ScSbSe (P4/nmm), under uniaxial strain of +3% in the [001] direction by WC → computed energy band gap 0.0 eV